crystal, space group, system, functional, remark, "shortest Ti-Ti distance (among the unstrained crystal's neighbours, at the highest stress) [Å]", "longest Ti-Ti distance (among the unstrained crystal's neighbours, at the highest stress) [Å]", "shortest Al-Al distance (among the unstrained crystal's neighbours, at the highest stress) [Å]", "longest Al-Al distance (among the unstrained crystal's neighbours, at the highest stress) [Å]", "shortest Ti-Al distance (among the unstrained crystal's neighbours, at the highest stress) [Å]", "longest Ti-Al distance (among the unstrained crystal's neighbours, at the highest stress) [Å]"
AlTi, P4/mmm, "L10 phase, relaxed tension in the [110] direction", DFT-r2SCAN, past the first instability in r2SCAN, 2.78, 3.20, 2.78, 3.20, 2.83, 2.83